DFT results

r2SCAN+rVV10 gives the reaction O-H* + SiHCl3 → O-SiHCl2* + HCl (first ligand exchange) on amorphous SiO2 with 4.1 OH groups per square nanometer (surface cell area 1.45 nm²) (remark: one patch of a glass that a learned potential made) a zero-point vibrational contribution to the activation energy out of the adsorbed precursor state of -0.03 eV, a ZPE correction to the apparent activation barrier, measured from the separated reactants of -0.01 eV, a zero-point energy correction to the adsorption energy before reaction of 0.02 eV and a zero-point energy correction to the reaction energy from the separated reactants to the separated products of -0.12 eV. r2SCAN+rVV10 predicts that the reaction SiCl2(g) + H* → SiHCl2* (insertion in a surface bond) at a surface Si atom on Si(110) surface with H termination (surface cell area 1.25 nm²) has a zero-point vibrational contribution to the activation energy out of the adsorbed precursor state of -0.01 eV, a ZPE correction to the apparent activation barrier, measured from the separated reactants of 0.00 eV, a zero-point energy correction to the adsorption energy before reaction of 0.01 eV and a change in zero-point energy from the separated reactants to the product of 0.08 eV.